DFT results

## Ru(EtCp)2 adsorbed on bare anatase TiO2(101), intact molecule, surface coverage 0.52 nm^-2
r2SCAN+rVV10 results
remark: not checked against measurements
adsorption energy, negative when adsorption is favourable: -0.94 eV

## atomic Si adsorbed on Al/Ni-terminated NiAl(110)
r2SCAN+rVV10//rev-vdW-DF2 results
remark: the same calculation in rev-vdW-DF2 missed its lab check
formation energy relative to SiH4(g) and H2(g): 0.06 eV

## SrTl2 (space group P63/mmc, #194), r2SCAN-optimized geometry
LAK + Boltzmann transport with a constant mean free path results
remark: the same calculation in r2SCAN missed its lab check
295 K ordinary Hall coeff. (low field, B along a, − for electrons, + for holes): -42.7 ×10⁻¹⁰ m³/C
weak-field ordinary Hall constant at 295 K for a c-axis field (positive if hole-like): -7.06 ×10⁻¹⁰ m³/C
direction-averaged initial slope dρ_H/dB of the ordinary Hall resistivity at 295 K (negative if electron-like): -30.8 ×10⁻¹⁰ m³/C

## the gas-phase dissociation CuF(vtms) → Cu(vtms) + F, vtms: vinyltrimethylsilane
ωB97M-V//ωB97X-D3(BJ) results
remark: not checked against measurements
D_0: 5.74 eV

## InGaZnO4 quenched into the amorphous state at 270 K ps⁻¹, O atom (bonded to 2 In and 1 Ga; 3.42 Å from the defect) at an O vacancy (charge +2; the missing O was bonded to 1 In, 1 Ga and 1 Zn; nearest metals In at 2.6 Å, Zn at 2.7 Å, Zn at 2.8 Å, Ga at 2.9 Å and In at 3.1 Å)
HSE06 on r2SCAN geometries results
remark: such values missed their lab check; a learned potential made the glass; includes a lasting rearrangement of the glass
¹⁷O NMR quadrupolar coupling parameter C_Q: 5.45 MHz

## an isolated pair of neutral Ne and Tc atoms, lowest electronic state found, the interaction energy over the bare nuclei's repulsion
scalar-relativistic r2SCAN results
remark: not checked against measurements; r2SCAN's free Tc atom has a configuration that isn't the lowest in CCSD(T)
screening function at an interatomic distance of 1.4 Å: 0.00288
screening function at an interatomic distance of 1.5 Å: 0.00206
screening function at an interatomic distance of 1.6 Å: 0.00152
screening function at an interatomic distance of 1.8 Å: 0.000769
screening function at an interatomic distance of 2 Å: 0.000388
screening function at an interatomic distance of 2.2 Å: 0.000203

## an isolated pair of neutral Rh and Hg atoms, lowest electronic state found
scalar-relativistic r2SCAN results
energy of the highest occupied orbital at an internuclear distance of 2.6 Å: -4.44 eV

## pre-reactive complex in the gas-phase reaction of MoOCl4 with SiH(OSiH3)3 to form MoO(Si(OSiH3)3)Cl3 and HCl, singlet; second reactant: a molecular model of a hydride; surface modeled: silica
r2SCAN-D4//ωB97X-D3(BJ) results
remark: not checked against measurements
relative enthalpy at 298 K (vs. separated reactants): -34.8 kJ mol⁻¹

## wet-etch step in which aqueous HF2⁻ breaks the W-O bond of the WO3 cluster model WO2(OH)-OWO2OH, microsolvated by 3 extra waters, 1 mol/L etchant, metal binds the entering ligand first
ωB97M-V/SMD//B3LYP-D4 results
remark: this method missed its lab check; rough, as its top isn't a saddle; the metal has fewer neighbors than in many solids, so may react far more easily than its film; the metal may hold too few waters; ωB97M-V's barriers on metals are below measured ones; forms with a further bridge, which can be much lower, were left out
gas-phase electronic term ΔE‡_gas of the Gibbs energy of activation at 25 °C: -23.9 kJ mol⁻¹
continuum solvation contribution to ΔG‡ at 25 °C: 63.7 kJ mol⁻¹
zero-point energy contribution to the Gibbs free energy of activation at 25 °C: -2.5 kJ mol⁻¹
thermal enthalpy term in the activation free energy at 25 °C: -0.4 kJ mol⁻¹
-TΔS term in the Gibbs free energy barrier at 25 °C: -0.4 kJ mol⁻¹

## Pca2₁ ZrO2 with 6.25% Gd on cation sites, compensated by vacancies on 1.56% of O sites, (111) film, in-plane biaxial strain +1%, a single quasi-random Zr30Gd2O63 configuration, best (lowest) unconstrained path found for reversing P in 32 f.u.
DFT-PBEsol results
remark: not checked against measurements
energy barrier for polarization reversal: 12.3 meV per formula unit

## hydroxylated m-HfO2(-111) with 2.3 terminal and 2.3 bridging OH groups per nm², band of the C-C stretch of CH bonded to two C (mixed with the bend of CH bonded to two C; skeletal bend at CH bonded to two C; the 3rd highest in wavenumber of 3 such; one mode per cell) at the reacting site after the step OH* + aniline → NHPh* + H2O, lateral cell size 1.3 nm²
r2SCAN+rVV10 results
remark: the product may have lower forms
average bond length for the stretching mode: 1.391 Å
interatomic force constant along the bond axis, from the Cartesian Hessian: 32.4 eV/Å²
weight of the assigned motion in the band: 49 %

## the gas-phase ion-pair formation e⁻ + MoClBr → MoBr⁺ + Cl⁻ + e⁻
ωB97M-V//ωB97X-D3(BJ) results
remark: not checked against measurements
thermochemical threshold at 0 K: 8.27 eV

## regular Zn-O bond near the a-HfO2/a-InGaZnO4 interface, 0.4 Å into the amorphous HfO2 from interface 1, total charge 0, reaction: Zn-O + H2O → Zn-OH + H-O
HISS + transition-state theory with a kT/h prefactor results
remark: one path at one site in one model; not checked against measurements
log10(kf/s⁻¹) with zero-point energy correction at 125 °C: -5.1
log10(kf/s⁻¹) with zero-point energy correction at 400 °C: 2.5
zero-point-corrected log10 of the reverse reaction rate in s⁻¹ at 125 °C: -9.3
zero-point-corrected log10 of the reverse reaction rate in s⁻¹ at 400 °C: 0.0

## Co at the symmetric tilt GB in hcp Ru with boundary plane (11-21) and tilt axis [1-100], substituted for Ru, areal solute concentration 2.39 atoms/nm²
DFT-PBEsol results
remark: the functionals differ on the solute's moment
magnetic moment of the Co impurity: 0.81 μ_B

## Hf3Ni4Ge4 (space group Immm), axes a < b < c
DFT-r2SCAN results
lattice parameter along the a axis: 3.889 Å
cell parameter along the b axis: 6.472 Å
unit-cell parameter c: 12.829 Å

## reaction Al(N(CH3)2)(Cp)* → Al(N(CH3)2)* + (Cp)* on Al-terminated RuAl(100)
RPBE//rev-vdW-DF2 results
activation energy from the adsorbed reactant: 0.54 eV